crystal  system  theory  net spin within the atom's Voronoi cell [electrons]
zinc-blende gallium(III) phosphide  substitutional nitrogen on the phosphorus site adjacent to the hydrogen interstitial (N_P–H_i), charge 0, spin 1/2, about C3v symmetry, nucleus: P with 4 Ga at 2.35 to 2.36 Å, 5.81 Å from the atom with the most spin, mean of 3 alike  r²SCAN on HSE06 geometries  0.020